Computed values

According to r2SCAN+rVV10, C₁₄H₂₈N₄O₁₈S₂V₂ (space group P1̄, no. 2) has a second-order elastic constant C11 of 33.1 GPa, a second-order elastic constant C12 of 21.2 GPa, a second-order elastic constant C13 of 17.0 GPa, a second-order elastic constant C22 of 38.6 GPa, a second-order elastic constant C23 of 22.7 GPa and a second-order elastic constant C33 of 37.4 GPa.
According to r2SCAN meta-GGA, Rb2MoAs2O9 (space group P-1) has a second-order elastic constant C44 of 18.7 GPa, a second-order elastic constant C55 of 17.5 GPa, a second-order elastic constant C66 of 14.2 GPa, a second-order elastic constant C14 of 5.3 GPa, a second-order elastic constant C15 of 0.6 GPa and a second-order elastic constant C16 of 4.9 GPa.
At the r2SCAN meta-GGA level, CoHf₂Mn (space group P4/mmm, no. 123) shows a second-order elastic constant C11 of 318 GPa, a second-order elastic constant C12 of 87.1 GPa, a second-order elastic constant C13 of 87.6 GPa, a second-order elastic constant C33 of 275 GPa, a second-order elastic constant C44 of 64.3 GPa and a second-order elastic constant C66 of 67.7 GPa.
At the r2SCAN+rVV10 level, CaBi (space group P63/mmc) shows a second-order elastic constant C11 of 57.6 GPa, a second-order elastic constant C12 of 31.8 GPa, a second-order elastic constant C13 of 18.8 GPa, a second-order elastic constant C33 of 89.2 GPa and a second-order elastic constant C44 of 21.0 GPa.
At the r2SCAN meta-GGA level, Ga₄Sn (space group C2/m, no. 12) shows a second-order elastic constant C46 of -0.7 GPa.
At the r2SCAN meta-GGA level, La₂O₆W (space group P2₁/c, no. 14) shows a second-order elastic constant C44 of 50.6 GPa, a second-order elastic constant C55 of 33.5 GPa, a second-order elastic constant C66 of 45.6 GPa, a second-order elastic constant C15 of -5.6 GPa, a second-order elastic constant C25 of -3.8 GPa and a second-order elastic constant C35 of -0.8 GPa.
According to r2SCAN meta-GGA, AgBaC₂O₆ (space group C2/c, no. 15) has a second-order elastic constant C46 of 3.4 GPa.
At the r2SCAN+rVV10 level, BOS (space group Pm, no. 6) shows a second-order elastic constant C44 of 10.8 GPa, a second-order elastic constant C55 of 13.9 GPa, a second-order elastic constant C66 of 12.9 GPa, a second-order elastic constant C15 of 1.3 GPa, a second-order elastic constant C25 of -0.7 GPa and a second-order elastic constant C35 of 6.1 GPa.
According to r2SCAN+rVV10, C₁₆H₁₄FeN₆S₄ (space group P1̄, no. 2) has a second-order elastic constant C24 of -6.6 GPa, a second-order elastic constant C25 of 5.9 GPa, a second-order elastic constant C26 of -2.2 GPa, a second-order elastic constant C34 of -3.1 GPa, a second-order elastic constant C35 of -0.1 GPa and a second-order elastic constant C36 of -5.2 GPa.
According to r2SCAN meta-GGA, VRhIr (space group Cmcm) has a second-order elastic constant C44 of 184 GPa, a second-order elastic constant C55 of 179 GPa and a second-order elastic constant C66 of 146 GPa.
At the r2SCAN+rVV10 level, Y6SbP2Te3 (space group C2/m) shows a second-order elastic constant C46 of -9.6 GPa.
According to r2SCAN+rVV10, CsTmSiS4 (space group P212121) has a second-order elastic constant C11 of 63.9 GPa, a second-order elastic constant C12 of 16.7 GPa, a second-order elastic constant C13 of 10.7 GPa, a second-order elastic constant C22 of 80.7 GPa, a second-order elastic constant C23 of 11.7 GPa and a second-order elastic constant C33 of 52.9 GPa.
According to r2SCAN meta-GGA, Sr2Ir2In3 (space group C2/m) has a second-order elastic constant C44 of 66.5 GPa, a second-order elastic constant C55 of 33.1 GPa, a second-order elastic constant C66 of 29.2 GPa, a second-order elastic constant C15 of 1.6 GPa, a second-order elastic constant C25 of 10.9 GPa and a second-order elastic constant C35 of 16.5 GPa.
At the r2SCAN meta-GGA level, Pd2CuIn (space group Fm-3m) (remark: elastically unstable) shows a second-order elastic constant C11 of 141 GPa, a second-order elastic constant C12 of 160 GPa and a second-order elastic constant C44 of 75.2 GPa.
According to r2SCAN meta-GGA, C₃Ga₄NTi₈ (space group P3̄m1, no. 164) has a second-order elastic constant C11 of 324 GPa, a second-order elastic constant C12 of 74.5 GPa, a second-order elastic constant C13 of 76.2 GPa, a second-order elastic constant C33 of 296 GPa, a second-order elastic constant C44 of 119 GPa and a second-order elastic constant C14 of -1.2 GPa.
According to r2SCAN meta-GGA, Cu5Zn4 (space group I4/mmm) has a second-order elastic constant C11 of 216 GPa, a second-order elastic constant C12 of 56.6 GPa, a second-order elastic constant C13 of 125 GPa, a second-order elastic constant C33 of 152 GPa, a second-order elastic constant C44 of 77.4 GPa and a second-order elastic constant C66 of 12.7 GPa.
According to r2SCAN meta-GGA, MgAgZn (space group Imma) has a second-order elastic constant C11 of 141 GPa, a second-order elastic constant C12 of 39.0 GPa, a second-order elastic constant C13 of 56.6 GPa, a second-order elastic constant C22 of 167 GPa, a second-order elastic constant C23 of 53.8 GPa and a second-order elastic constant C33 of 133 GPa.
According to r2SCAN meta-GGA, IrPt2Ga8 (space group C2/m) has a second-order elastic constant C46 of -17.1 GPa.
At the r2SCAN meta-GGA level, MgAgAs-type GePtTi shows a second-order elastic constant C11 of 227 GPa, a second-order elastic constant C12 of 138 GPa and a second-order elastic constant C44 of 88.8 GPa.
According to r2SCAN meta-GGA, LaCoBN (space group P4/nmm) has a second-order elastic constant C11 of 259 GPa, a second-order elastic constant C12 of 139 GPa, a second-order elastic constant C13 of 119 GPa, a second-order elastic constant C33 of 277 GPa, a second-order elastic constant C44 of 71.0 GPa and a second-order elastic constant C66 of 121 GPa.
At the r2SCAN meta-GGA level, Al₂Fe₃Nb (space group C2/m, no. 12) shows a second-order elastic constant C44 of 39.6 GPa, a second-order elastic constant C55 of 83.8 GPa, a second-order elastic constant C66 of 92.0 GPa, a second-order elastic constant C15 of -6.7 GPa, a second-order elastic constant C25 of 29.8 GPa and a second-order elastic constant C35 of -4.3 GPa.
According to r2SCAN+U, MgO₄V₂ (space group P1̄, no. 2) has a second-order elastic constant C45 of -3.1 GPa, a second-order elastic constant C46 of 3.7 GPa and a second-order elastic constant C56 of 2.7 GPa.
According to r2SCAN meta-GGA, hexagonal Laves phase Ru₂Y has a second-order elastic constant C11 of 240 GPa, a second-order elastic constant C12 of 174 GPa, a second-order elastic constant C13 of 132 GPa, a second-order elastic constant C33 of 237 GPa and a second-order elastic constant C44 of 40.1 GPa.
At the r2SCAN+rVV10 level, CuP₁₀ (space group P1̄, no. 2) shows a second-order elastic constant C11 of 78.3 GPa, a second-order elastic constant C12 of 9.4 GPa, a second-order elastic constant C13 of 3.8 GPa, a second-order elastic constant C22 of 61.8 GPa, a second-order elastic constant C23 of 29.2 GPa and a second-order elastic constant C33 of 115 GPa.